{"compound": "tetragonal ScZr3", "space_group": "P4/mmm, tetragonal", "system": "using the YZr3 cell parameters", "method": "vdW-DF-cx", "D(E) averaged from about 0.2 eV below to about 0.2 eV above EF [states/eV per atom]": 1.597, "average band velocity magnitude at EF [10⁵ m/s]": 2.351}
{"compound": "monoclinic La2Fe2Al2C", "space_group": "C2/m, monoclinic", "method": "hybrid DFT (HSE06)", "D(E) averaged from about 0.2 eV below to about 0.2 eV above EF [states/eV per atom]": 0.328, "Voigt–Reuss–Hill shear modulus [GPa]": 44.20, "modulus of elasticity (Hill average) [GPa]": 110.6, "νH": 0.252, "polycrystalline longitudinal sound velocity [km s⁻¹]": 4.841, "shear sound speed (polycrystalline) [km s⁻¹]": 2.789}
{"compound": "monoclinic Ba2AuIn3", "space_group": "Cm, monoclinic", "system": "+3% biaxial strain parallel to (001)", "method": "optB86b-vdW", "D(E) averaged from about 0.2 eV below to about 0.2 eV above EF [states/eV per atom]": 0.711}
{"compound": "A15 vanadium-gallium", "space_group": "Pm-3n, cubic", "method": "DFT (LDA)", "D(E) averaged from about 0.2 eV below to about 0.2 eV above EF [states/eV per atom]": 1.802}
{"compound": "hexagonal TiVP", "space_group": "P-62m, hexagonal", "method": "WC", "D(E) averaged from about 0.2 eV below to about 0.2 eV above EF [states/eV per atom]": 1.251}
{"compound": "trigonal Ga3AsSb2", "space_group": "P3m1, trigonal", "system": "at a pressure of 8 GPa", "method": "GAM", "D(E) averaged from about 0.2 eV below to about 0.2 eV above EF [states/eV per atom]": 0.023}
{"compound": "trigonal SnPtS2Te2", "space_group": "P3m1, trigonal", "system": "+2% biaxial strain parallel to (0001)", "method": "HSE06+D3(BJ)", "D(E) averaged from about 0.2 eV below to about 0.2 eV above EF [states/eV per atom]": 0.162}
{"compound": "trigonal ScTi2N3", "space_group": "P-3m1, trigonal", "system": "using the ScHf2N3 cell parameters", "method": "DFT (PBEsol)", "D(E) averaged from about 0.2 eV below to about 0.2 eV above EF [states/eV per atom]": 0.381, "orientationally averaged unscreened plasma frequency [eV]": 4.493, "ωp (basal plane) [eV]": 5.006, "unscreened plasma frequency along c [eV]": 3.231, "ρ × λ (directional average) [10⁻¹⁶ Ω m²]": 12.67, "product of resistivity and electron mean free path in the ab plane [10⁻¹⁶ Ω m²]": 10.27}
{"compound": "Zr2VFe3", "space_group": "R-3m", "method": "DFT (PBEsol)", "D(E) averaged from about 0.2 eV below to about 0.2 eV above EF [states/eV per atom]": 0.993, "spin polarization near the Fermi level [%]": -25.66, "maximum local spin moment [Bohr magnetons]": 0.928}
{"compound": "tetragonal NbRu3Si2", "space_group": "P4/mmm, tetragonal", "method": "WC", "D(E) averaged from about 0.2 eV below to about 0.2 eV above EF [states/eV per atom]": 0.559}
{"compound": "Mo2Cu", "space_group": "I4/mmm", "method": "rVV10", "D(E) averaged from about 0.2 eV below to about 0.2 eV above EF [states/eV per atom]": 1.112, "average band velocity magnitude at EF [10⁵ m/s]": 2.564}
{"compound": "orthorhombic NbW3", "space_group": "Immm, orthorhombic", "system": "at a pressure of 6 GPa", "method": "DFT (r2SCAN)", "D(E) averaged from about 0.2 eV below to about 0.2 eV above EF [states/eV per atom]": 0.367, "average band velocity magnitude at EF [10⁵ m/s]": 8.156}
{"compound": "cubic MgYAuGa", "space_group": "F-43m, cubic", "system": "+2% uniaxial strain parallel to [110]", "method": "hybrid DFT (HSE06)", "remark": "doubtful", "D(E) averaged from about 0.2 eV below to about 0.2 eV above EF [states/eV per atom]": 0.304, "average band velocity magnitude at EF [10⁵ m/s]": 8.814}
{"compound": "ZrW2C", "space_group": "P63/mmc", "method": "hybrid DFT (HSE06)", "D(E) averaged from about 0.2 eV below to about 0.2 eV above EF [states/eV per atom]": 0.568}
{"compound": "monoclinic ZrTiSe4", "space_group": "P2/m, monoclinic", "system": "-2% uniaxial strain parallel to [010]", "method": "mBEEF", "D(E) averaged from about 0.2 eV below to about 0.2 eV above EF [states/eV per atom]": 0.078}
{"compound": "rhombohedral LaPt4Al3", "space_group": "R-3m, rhombohedral", "system": "(11-20)-plane biaxial strain: +2.25%, cell clamped out of plane", "method": "r2SCAN-L", "D(E) averaged from about 0.2 eV below to about 0.2 eV above EF [states/eV per atom]": 0.270}
{"compound": "rhombohedral HfLi3CuZn", "space_group": "R3m, rhombohedral", "method": "hybrid DFT (HSE06)", "D(E) averaged from about 0.2 eV below to about 0.2 eV above EF [states/eV per atom]": 0.165}
{"compound": "orthorhombic Ba2Au2Sn", "space_group": "Immm, orthorhombic", "method": "hybrid DFT (HSE06)", "D(E) averaged from about 0.2 eV below to about 0.2 eV above EF [states/eV per atom]": 0.251, "Voigt–Reuss–Hill shear modulus [GPa]": 17.06, "modulus of elasticity (Hill average) [GPa]": 45.08, "νH": 0.321, "polycrystalline longitudinal sound velocity [km s⁻¹]": 2.752, "shear sound speed (polycrystalline) [km s⁻¹]": 1.413}
{"compound": "orthorhombic Ti3MoIr2", "space_group": "Cmmm, orthorhombic", "system": "-1% biaxial strain parallel to (001)", "method": "r2SCAN+SOC", "D(E) averaged from about 0.2 eV below to about 0.2 eV above EF [states/eV per atom]": 0.401, "energy difference ΔE with respect to the unstrained lattice [meV/atom]": 3.393, "avg. in-plane stress (+ = tension) [GPa]": -3.647}
{"compound": "Zr2Al", "space_group": "P63/mmc", "system": "on the lattice of Ti2Al", "method": "rev-vdW-DF2", "D(E) averaged from about 0.2 eV below to about 0.2 eV above EF [states/eV per atom]": 0.760}
{"compound": "tetragonal tungsten hemiboride", "space_group": "I4/mcm, tetragonal", "system": "+0.75% biaxial strain parallel to (110)", "method": "optB88-vdW", "D(E) averaged from about 0.2 eV below to about 0.2 eV above EF [states/eV per atom]": 0.575}
{"compound": "orthorhombic PtRh2Ga", "space_group": "Cmmm, orthorhombic", "method": "r2SCAN+SOC", "D(E) averaged from about 0.2 eV below to about 0.2 eV above EF [states/eV per atom]": 0.737, "average band velocity magnitude at EF [10⁵ m/s]": 4.644}
{"compound": "tetragonal RuPtGa2", "space_group": "P4/mmm, tetragonal", "method": "r2SCAN+rVV10", "D(E) averaged from about 0.2 eV below to about 0.2 eV above EF [states/eV per atom]": 0.250, "average band velocity magnitude at EF [10⁵ m/s]": 6.084}
{"compound": "tetragonal FeNi3Al4", "space_group": "P4/mmm, tetragonal", "method": "DFT (PBEsol)", "D(E) averaged from about 0.2 eV below to about 0.2 eV above EF [states/eV per atom]": 0.591}
{"compound": "monoclinic AuIn", "space_group": "P21/m, monoclinic", "method": "MS0", "D(E) averaged from about 0.2 eV below to about 0.2 eV above EF [states/eV per atom]": 0.273, "average band velocity magnitude at EF [10⁵ m/s]": 11.65}
{"compound": "tetragonal Fe7Ga", "space_group": "I4/mmm, tetragonal", "system": "+1.5% biaxial strain parallel to (110)", "method": "r2SCAN+rVV10", "D(E) averaged from about 0.2 eV below to about 0.2 eV above EF [states/eV per atom]": 0.495, "spin polarization near the Fermi level [%]": -36.19, "maximum local spin moment [Bohr magnetons]": 2.719, "energy difference ΔE with respect to the unstrained lattice [meV/atom]": 1.887, "avg. in-plane stress (+ = tension) [GPa]": 1.985}
{"compound": "tetragonal MoPt4", "space_group": "I4/m, tetragonal", "method": "DFT (LDA)", "D(E) averaged from about 0.2 eV below to about 0.2 eV above EF [states/eV per atom]": 0.884}
{"compound": "monoclinic Zn5S2SeTe2", "space_group": "C2/m, monoclinic", "method": "r2SCAN+rVV10", "D(E) averaged from about 0.2 eV below to about 0.2 eV above EF [states/eV per atom]": 0.119}
{"compound": "tetragonal KCdI2Br", "space_group": "P4/mmm, tetragonal", "method": "vdW-DF-cx", "D(E) averaged from about 0.2 eV below to about 0.2 eV above EF [states/eV per atom]": 0.131}
{"compound": "trigonal ZnSbAs", "space_group": "P3m1, trigonal", "system": "using the HgSbAs cell parameters", "method": "r2SCAN+D4", "D(E) averaged from about 0.2 eV below to about 0.2 eV above EF [states/eV per atom]": 0.362, "average band velocity magnitude at EF [10⁵ m/s]": 8.193}
{"compound": "tetragonal Ag2ZnIn", "space_group": "I-4m2, tetragonal", "method": "hybrid DFT (HSE06)", "D(E) averaged from about 0.2 eV below to about 0.2 eV above EF [states/eV per atom]": 0.230, "average band velocity magnitude at EF [10⁵ m/s]": 11.43}
{"compound": "ZrRu2Si2", "space_group": "I4/mmm", "system": "on the lattice of ZrNi2Si2", "method": "DFT (PBEsol)", "D(E) averaged from about 0.2 eV below to about 0.2 eV above EF [states/eV per atom]": 0.650, "orientationally averaged unscreened plasma frequency [eV]": 6.157, "ωp (basal plane) [eV]": 5.615, "unscreened plasma frequency along c [eV]": 7.118, "ρ × λ (directional average) [10⁻¹⁶ Ω m²]": 7.566, "product of resistivity and electron mean free path in the ab plane [10⁻¹⁶ Ω m²]": 8.569}